Calculated properties

compound; case; theory; remark; E(+4/+2) − E_V, with E_V of amorphous In2O3 [eV]
an O vacancy with added NH near the interface of amorphous HfO2 on amorphous In2O3; 0.6 Å into the amorphous In2O3 from interface 1; HSE06; "one site in one model; the glass itself may hold the carrier; the passivant doesn't stay bonded at the defect; includes a wider rearrangement of the stack; this method missed its lab check"; 1.50